Crystal & Space group & System & Theory & Remark & Result & experiment \\
\hline
Cu2MoTe4 & I-42m & neutral Cu vacancy, Cu-rich & r2SCAN+rVV10 & - & formation energy 1.07 eV & - \\
AtTl (010) surface & #63 & - & r2SCAN+rVV10 & about 0.4 eV more on a face of like energy & E_vac − E_VBM (semilocal DFT) 4.95 eV; semi-local DFT electron affinity (EA) 3.17 eV & - \\
AlO6Sm3 & #148 & - & HSE06 hybrid DFT & 4f levels left out & theoretical min. direct gap 5.76 eV & - \\
Be6Mg2Se5Te3 & #6 & - & r2SCAN+rVV10, without spin-orbit coupling, averaged at 300 K, over all directions & - & avg. m_h* 0.77 mₑ & - \\
I9KRb2Rh2 & #164 & - & HSE06 hybrid DFT & - & theoretical min. direct gap 1.72 eV; theoretical electronic band gap E_g with SOC included 1.45 eV & - \\
O20Sc7W3 & #18 & - & r2SCAN+U & the magnetic order is undecided & magnetization M 0.03 μB/atom & - \\
Rh2O3(II)-type Cr2O3 & - & - & r2SCAN meta-GGA & - & maximum local magnetic moment 2.34 μ_B; μ_0M_s 0.00 T; energy of the lowest non-ferromagnetic order relative to the ferromagnetic state -36 meV per magnetic atom & Cr2O3 (corundum, R-3c): ordered moment = 2.76 μB (for Cr, extrapolated to 0 K) \\
Mn3N (010) surface & #65 & - & r2SCAN meta-GGA & - & r2SCAN energy change on adsorption of H2O without dissociation -0.35 eV & - \\
η2-AlCu & - & - & r2SCAN meta-GGA & - & ΔH_f -0.24 eV/atom & formation enthalpy = -0.212 eV/atom (298 K) \\
Ca3Mn8O16Sr & #6 & - & r2SCAN+U & - & V/N 11.1 Å³ per atom & - \\
Hf2S6ScTl & #162 & - & r2SCAN meta-GGA & - & V/N 27.5 Å³ per atom & - \\
FeSb3 & Im-3 & - & r2SCAN meta-GGA & - & V/N 24.3 Å³ per atom & - \\